Compound & System & Functional & Remark & q_ads (Bader) [e] & Δφ on adsorption [eV] & Highest-frequency harmonic mode of the adsorbate [1/cm] \\
\hline
CH3CH2OH on C2H5/Ru(0001) at a precoverage of 4.9 C2H5/nm² & slab cell with a surface area of 1.02 nm² & rev-vdW-DF2 & the layer has a lower arrangement that the search missed; the search may have missed a lower arrangement of the layer & -0.01 & -0.31 & 3314 \\
MoO2Cl2 on Al-precovered Mo(110) (14.3 Al/nm²) & slab cell with a surface area of 1.12 nm² & rev-vdW-DF2 & it may split as it lands & -3.82 & 0.03 & 590 \\